formula; symmetry; functional; result
Mn4RuGa5; P4/m; r²SCAN+DMFT at 600 K with a fixed double counting, paramagnetic, with an assumed rate for phonons; "DMFT-calculated specific electrical resistance at 600 K 182 μΩ-cm; DFT+DMFT thermopower S(600 K) -0.8 uV/K"
orthorhombic Fe2CoAl2B2; No. 65; r²SCAN+DMFT at 600 K with a fixed double counting, paramagnetic, with an assumed rate for phonons; DMFT-calculated specific electrical resistance at 600 K 115 μΩ-cm